Task: estimate the SCAN result for rhombohedral titanium trifluoride (R-3c, no. 167).
Answer: formation energy -3.66 eV/atom
In experiments on TiF3 (R-3c), the formation enthalpy is -343.1 kcal/mol (298 K).